First-principles data

hexagonal diamond silicon(10-11) slab [No. 194], 10.3 Å slab, dangling bonds saturated with H by WC -> conduction band minimum below the vacuum level 3.85 eV
orthorhombic ordered Mg0.25Cd0.75O(010) slab [No. 38], 13.0 Å thick by PBE+D3(BJ) -> conduction band minimum below the vacuum level 4.93 eV
monoclinic InBi2SbTe6 [No. 8], sheet, 2-layer stack by PBE+D3(BJ) (remark: doubtful) -> conduction band minimum below the vacuum level 4.46 eV
tetragonal CdSiBi2(110) slab [No. 122], 4.6 Å thick by r2SCAN -> conduction band minimum below the vacuum level 4.20 eV
monoclinic HgCd2Cl6 [No. 12], sheet, thickness 1 layer by PBE+D3(BJ) -> conduction band minimum below the vacuum level 4.80 eV
AlBN2, (11-20) film, slab thickness ca. 9 Å, Miller indices {110} in the underlying cubic lattice, P substitution at the outermost N positions by HSE06@PBE -> conduction band minimum below the vacuum level 3.27 eV
rhombohedral ordered Ga0.5Al0.5Sb(11-20) slab [No. 160], 8.8 Å thick by PBE -> conduction band minimum below the vacuum level 3.97 eV
orthorhombic AlAuSe2 [No. 31], sheet, thickness 1 layer by HSE06@PBE (remark: doubtful) -> conduction band minimum below the vacuum level 4.20 eV
monoclinic In5AlAs6(010) slab [No. 8], 6.4 Å thick by RPBE -> conduction band minimum below the vacuum level 4.22 eV
BiSbTe3, indium substitutional on bismuth in a sheet, sublattice concentration 1/4 by HSE06@PBE (remark: doubtful) -> conduction band minimum below the vacuum level 4.45 eV
SrCaPBr [P4/mmm], (110) surface, 9.2 Å film by PBEsol+D3(BJ) -> conduction band minimum below the vacuum level 2.80 eV
SrMg2N2 [P-3m1], (11-20) surface, 7.3 Å film by PBE -> conduction band minimum below the vacuum level 2.70 eV
3R-tungsten disulfide, sheet, 2-layer stack by r²SCAN+rVV10 (remark: doubtful) -> conduction band minimum below the vacuum level 3.89 eV
trigonal Ge3SSeTe(11-20) slab [No. 156], 9.9 Å thick by HSE06 -> conduction band minimum below the vacuum level 3.97 eV
PbSb2O6-type strontium metaantimonate(11-20) slab [No. 162], 10.7 Å thick by r2SCAN -> conduction band minimum below the vacuum level 5.03 eV
CdI2-type hafnium disulfide, sheet, 2-layer stack by r²SCAN+rVV10 -> conduction band minimum below the vacuum level 5.19 eV
tetragonal AgYTe2(100) slab [No. 113], 13.8 Å thick by PBEsol -> conduction band minimum below the vacuum level 4.51 eV
monoclinic InBi2SbS6 [No. 8], sheet, 2-layer stack by TPSS (remark: doubtful) -> conduction band minimum below the vacuum level 5.17 eV
zinc-blende AlP [F-43m], (110) surface, 13.5 Å film by PBEsol+D3 -> conduction band minimum below the vacuum level 4.57 eV
zinc-blende Sn0.5Ge0.5(110) slab, 11.0 Å slab, dangling bonds saturated with H by PBE -> conduction band minimum below the vacuum level 4.16 eV
Rh2O3(II)-type alumina(100) slab, 7.1 Å thick by HSE06 -> conduction band minimum below the vacuum level 1.62 eV [observed: Al2O3 (phase not stated): electron affinity 1 eV]
trigonal Ge5Si(11-20) slab [No. 156], 6.1 Å slab, dangling bonds saturated with H by HSE06@PBE -> conduction band minimum below the vacuum level 3.15 eV
trigonal CuLiClBr(11-20) slab [No. 156], 9.7 Å thick by r2SCAN -> conduction band minimum below the vacuum level 2.79 eV
orthorhombic Sr3P4(010) slab [No. 43], 8.6 Å thick by r2SCAN -> conduction band minimum below the vacuum level 1.99 eV